Crystal  Case  Method  Remark  Result
amorphous In-Ga-Zn oxide (In:Ga:Zn = 5:1:3)  Zn atom (bonded to 4 O at 1.89 to 2.12 Å), defect-free, quenched sample 5  r2SCAN with semicore states  such values missed their lab check; a learned potential made the glass; the sign means little, as η is near 1  nuclear quadrupole coupling constant C_Q of ⁶⁷Zn -23.7 MHz
amorphous indium zinc oxide with an atomic In:Zn ratio of 2:1  Zn atom (neighbours O at 2.11, 2.11, 2.16 and 2.37 Å; H at 1.59 Å; nearest metal Zn at 2.75 Å; 1.59 Å from the defect) at interstitial H (charge -1; as H on metal; nearest metals Zn at 1.6 Å, Zn at 2.2 Å, Zn at 2.7 Å, In at 2.8 Å and Zn at 3.0 Å)  r2SCAN  such values missed their lab check; a learned potential made the glass; usually not the lowest form at this charge; includes a lasting rearrangement of the glass  nuclear quadrupole coupling constant C_Q of ⁶⁷Zn -21.1 MHz; η_Q 0.75
amorphous In-Ga-Zn-O (In:Ga:Zn = 1:3:6)  Zn atom (bonded to 4 O at 1.90 to 2.07 Å), defect-free, melt-quenched sample 8  LAK on r2SCAN geometries  such values missed their lab check; a learned potential made the glass  nuclear quadrupole coupling constant C_Q of ⁶⁷Zn -26.1 MHz
amorphous gallium zinc oxide with an atomic Ga:Zn ratio of 1:2  Zn atom (neighbours O at 1.85, 1.85 and 1.91 Å; nearest metal Zn at 2.96 Å; 2.18 Å from the defect) at an O vacancy (charge +2; the missing O was bonded to 1 Ga and 2 Zn; nearest metals Zn at 1.8 Å, Ga at 1.9 Å, Zn at 2.2 Å, Ga at 3.1 Å and Zn at 3.4 Å)  LAK on r2SCAN geometries  such values missed their lab check; a learned potential made the glass; includes a lasting rearrangement of the glass  nuclear quadrupole coupling constant C_Q of ⁶⁷Zn 59.1 MHz; η_Q 0.29
amorphous indium zinc oxide with an atomic In:Zn ratio of 1:1  Zn atom (bonded to 6 O; to 5 O without the defect; 3.63 Å from the defect) at an O vacancy with one H 3.4 Å away (charge -1; as H on metal; the missing O was bonded to 3 In and 1 Zn; the metals nearest to the vacant site are Zn at 1.6 Å, In at 1.9 Å, In at 1.9 Å, In at 2.8 Å and In at 3.4 Å)  LAK on r2SCAN geometries  such values missed their lab check; a learned potential made the glass; it may ionize in a larger cell; metals trap two of the electrons, and in HSE06 such forms are almost never as stable as charge +1  nuclear quadrupole coupling constant C_Q of ⁶⁷Zn 24.4 MHz
amorphous In-Ga-Zn-O (In:Ga:Zn = 2:1:3)  Zn atom (bonded to 5 O; 3.38 Å from the defect) at an O vacancy holding one H (charge +1; as H on metal; the missing O was bonded to 1 In and 2 Zn; nearest metals Zn at 1.8 Å, In at 2.0 Å, Zn at 2.6 Å, Zn at 3.4 Å and Zn at 3.4 Å)  r2SCAN  such values missed their lab check; a learned potential made the glass  nuclear quadrupole coupling constant C_Q of ⁶⁷Zn 7.1 MHz; η_Q 0.61
amorphous indium zinc oxide with an atomic In:Zn ratio of 1:5  Zn atom (bonded to 4 O; to 5 O without the defect; 3.77 Å from the defect) at interstitial H (charge -1; as a hydroxyl; nearest metals Zn at 2.2 Å, Zn at 2.3 Å, Zn at 2.4 Å, Zn at 2.4 Å and Zn at 2.5 Å)  LAK on r2SCAN geometries  such values missed their lab check; a learned potential made the glass; metals trap two of the electrons, and in HSE06 such forms are almost never as stable as charge +1; includes a lasting rearrangement of the glass  nuclear quadrupole coupling constant C_Q of ⁶⁷Zn -13.6 MHz
amorphous gallium zinc oxide with an atomic Ga:Zn ratio of 1:1  Zn atom (bonded to 4 O; 3.85 Å from the defect) at an O vacancy (charge +2; the missing O was bonded to 2 Ga and 1 Zn; nearest metals Zn at 1.5 Å, Ga at 2.1 Å, Ga at 2.9 Å, Zn at 3.1 Å and Ga at 3.3 Å)  HSE06 on r2SCAN geometries  such values missed their lab check; a learned potential made the glass; includes a lasting rearrangement of the glass  nuclear quadrupole coupling constant C_Q of ⁶⁷Zn -29.8 MHz
amorphous gallium zinc oxide with an atomic Ga:Zn ratio of 1:5  Zn atom (bonded to 4 O; 4.00 Å from the defect) at an O vacancy holding two H (charge 0; as two H on metals; the missing O was bonded to 1 Ga and 3 Zn; nearest metals Zn at 1.6 Å, Ga at 2.0 Å, Zn at 2.2 Å, Zn at 2.3 Å and Ga at 3.3 Å)  LAK on r2SCAN geometries  such values missed their lab check; a learned potential made the glass  nuclear quadrupole coupling constant C_Q of ⁶⁷Zn -22.1 MHz
non-crystalline InGaZnO4 formed by cooling at 270 kelvin per picosecond  Zn atom (bonded to 4 O; 2.74 Å from the defect) at interstitial H (charge +1; as a hydroxyl; nearest metals Zn at 2.3 Å, Zn at 2.6 Å, In at 2.7 Å, Ga at 2.7 Å and Zn at 2.7 Å)  HSE06 on r2SCAN geometries  such values missed their lab check; a learned potential made the glass  nuclear quadrupole coupling constant C_Q of ⁶⁷Zn 23.7 MHz
amorphous In-Ga-Zn-O (In:Ga:Zn = 1:1:2)  Zn atom (bonded to 4 O; 3.36 Å from the defect) at an O vacancy holding two H (charge 0; as two H on metals; the missing O was bonded to 2 In and 2 Zn; nearest metals Zn at 1.8 Å, In at 2.2 Å, In at 2.4 Å, Zn at 2.6 Å and Ga at 3.3 Å)  r2SCAN  such values missed their lab check; a learned potential made the glass  nuclear quadrupole coupling constant C_Q of ⁶⁷Zn -11.5 MHz; η_Q 0.78
amorphous In-Zn oxide (In:Zn = 1:3)  Zn atom (with a share of the trapped electrons; neighbours O at 1.97, 2.19 and 2.20 Å; nearest metal Zn at 2.45 Å; 2.84 Å from the defect) at interstitial H (charge -1; as a hydroxyl; nearest metals Zn at 2.5 Å, Zn at 2.6 Å, Zn at 2.7 Å, Zn at 2.7 Å and Zn at 2.8 Å)  HSE06 on r2SCAN geometries  such values missed their lab check; a learned potential made the glass; it may ionize in a larger cell; metals trap two of the electrons, and in HSE06 such forms are almost never as stable as charge +1; includes a lasting rearrangement of the glass  nuclear quadrupole coupling constant C_Q of ⁶⁷Zn -31.2 MHz; η_Q 0.40